DFT results

According to r2SCAN+rVV10, the etch step (*Si)SiI3 + HF(g) + H2O(g) → *SiH + H2O(g) + SiI3F(g) (HF breaking the last Si-Si back bond, with H2O as the proton's relay) on hydrogen-terminated silicon (111) with one Si-H bond per top-layer atom (supercell cross-section 1.15 nm²) (remark: the saddle covers only part of the step) has a Si-F distance at the transition state (a bond that the reaction forms) of 1.63 Å, a O-H distance at the transition state (a bond that the reaction forms) of 1.01 Å, a Si-H distance at the transition state (a bond that the reaction forms) of 2.23 Å, a scissile F–H bond length in the transition structure of 2.51 Å, a scissile O–H bond length in the transition structure of 1.05 Å and a scissile Si–Si bond length in the transition-state geometry of 3.25 Å. According to r2SCAN+rVV10, the etch step (*O)2SiF2 + HF(g) + NH3(g) → (*O)SiF3 + *OH + NH3(g) (HF breaking the Si-O back bond, with NH3 as the proton's relay) on a-SiO2 with 4.1 F atoms/nm² (fourfold-coordinated Si, initially 1.56/1.58 Å from its F neighbors and 1.60/1.61 Å from its O neighbors, 1.61 Å bond dissociates, 1.45 nm² simulation cell) (remark: one patch of a glass that a learned potential made; one site of one small amorphous model; the saddle covers only a later part of the step; the surface is metastable, as it has a lower form) has a Si-F distance at the transition state (a bond that the reaction forms) of 1.59 Å, a N-H distance at the transition state (a bond that the reaction forms) of 1.02 Å, a O-H distance at the transition state (a bond that the reaction forms) of 1.18 Å, a scissile F–H bond length in the transition structure of 3.52 Å, a scissile N–H bond length in the transition structure of 1.31 Å and a scissile Si–O bond length in the transition structure of 2.27 Å.